DFT results

| Crystal | Case | Theory | Remark | Result |
|---|---|---|---|---|
| O vacancy near the amorphous SiO$_2$/amorphous InGaZnO$_4$ interface (model 2) | 2-coordinated site (all Si) in amorphous SiO$_2$, 5.7 Å away from interface 2 | r2SCAN | one site in one model; one charge is only metastable; not converged with the cell's size; the same calculation in HSE06 missed its lab check | (+2/+1) charge transition level above the a-InGaZnO$_4$ VBM 1.81 eV; (+1/0) charge transition level above the a-InGaZnO$_4$ VBM 1.70 eV |
| near-interface N_O in an a-Al$_2$O$_3$/a-InGaZnO$_4$ stack | distance from interface 1 into the amorphous InGaZnO$_4$: 2.5 Å | TASK | one site in one model; the glass itself may hold the carrier; a nearby site is lower; a lower state of another sort isn't counted; includes a wider rearrangement of the stack; the same calculation in HSE06 missed its lab check | (+2/+1) charge transition level above the a-InGaZnO$_4$ VBM 0.69 eV |